DFT results

At the LC-ωPBE level, an As_2O≡Ga• centre near the interface of Al2O3 on Ga-terminated GaAs(001) (0.8 Å into the GaAs from interface 1, the upper cation-terminated (001) face of GaAs against Al2O3, total charge 0, reaction: Ga• + HF → Ga-F + H) (remark: one path at one site in one model; the released atom ends up bonded, not free; an end point may not be fully relaxed; not checked against measurements) shows an initial-state energy relative to the isolated neutral dangling bond and gas-phase HF of 0.04 eV, a ΔE_TS vs. DB⁰ + HF(g) of 0.15 eV, a relative energy of the final state (zero: separated neutral dangling bond and HF gas molecule) of -1.15 eV and a reaction energy from isolated reactants to isolated products of -0.04 eV.
According to RPBE, an As dangling bond (back-bonds to one As, one Ga and one In) near Al2O3 on In0.5Ga0.5As(001) with an As-terminated surface (1.4 Å into the In0.5Ga0.5As from interface 2, the lower As-terminated (001) face of In0.5Ga0.5As against Al2O3, total charge 0, reaction: among the atoms of As• + HF, a step that breaks As-H and forms As-H) (remark: one path at one site in one model; not checked against measurements) has an initial-state energy relative to the isolated neutral dangling bond and gas-phase HF of -0.65 eV and a reaction energy from isolated reactants to isolated products of 2.25 eV.
According to RPBE, a near-interface Ge dangling-bond defect backed by one Ge and two Si at SiO2 on relaxed Si0.5Ge0.5(001) (0.9 Å into the Si0.5Ge0.5 from interface 1, total charge 0, reaction: Ge• + HF → Ge-F + H) (remark: one path at one site in one model; the released atom ends up bonded, not free; not checked against measurements) has an initial-state energy relative to the isolated neutral dangling bond and gas-phase HF of 0.17 eV, a ΔE_TS vs. DB⁰ + HF(g) of 1.32 eV and a reaction energy from isolated reactants to isolated products of 1.30 eV.
At the HSE06 hybrid DFT level, a •Si≡Si_3 centre near the interface of Si(001)/SiO2/HfO2 (0.6 Å into the Si from interface 4, the lower (001) face of Si against SiO2, total charge 0, reaction: Si• + HF → Si-F + H) (remark: one path at one site in one model; the released atom ends up bonded, not free; the reactants have a lower arrangement; not checked against measurements) shows an initial-state energy relative to the isolated neutral dangling bond and gas-phase HF of -0.04 eV.
According to HSE06 hybrid DFT, a •Si≡SiO2 dangling-bond center close to the interface between SiO2 and (110)-oriented Si0.75Ge0.25 biaxially strained to Si (1.4 Å into the amorphous SiO2 from interface 1, total charge 0, reaction: Si• + HF → Si-F + H) (remark: one path at one site in one model; not checked against measurements) has an initial-state energy relative to the isolated neutral dangling bond and gas-phase HF of 0.44 eV, a ΔE_TS vs. DB⁰ + HF(g) of 1.30 eV, a relative energy of the final state (zero: separated neutral dangling bond and HF gas molecule) of -0.51 eV and a reaction energy from isolated reactants to isolated products of -0.57 eV.
At the LC-ωPBE level, a Ga dangling bond (backed by three N) near the interface of SiO2 on the polar faces of Al0.25Ga0.75N (0.6 Å into the Al0.25Ga0.75N from interface 1, the metal face, (0001), of Al0.25Ga0.75N against SiO2, total charge 0, reaction: among the atoms of Ga• + HF, a step that breaks O-H and forms O-H) (remark: one path at one site in one model; the reactants have a lower arrangement; not checked against measurements) shows an initial-state energy relative to the isolated neutral dangling bond and gas-phase HF of -1.00 eV.
At the HSE06 hybrid DFT level, three-coordinated Si defect (2 × N, 1 × O neighbors) near the interface of Si(001) with Si2N2O (3.5 Å into the amorphous Si2N2O from interface 1, total charge 0, reaction: Si• + HF → Si-F + H) (remark: one path at one site in one model; the released atom ends up bonded, not free; an end point may not be fully relaxed; not checked against measurements) shows an initial-state energy relative to the isolated neutral dangling bond and gas-phase HF of 0.11 eV, a ΔE_TS vs. DB⁰ + HF(g) of 1.09 eV, a relative energy of the final state (zero: separated neutral dangling bond and HF gas molecule) of -0.43 eV and a reaction energy from isolated reactants to isolated products of -0.65 eV.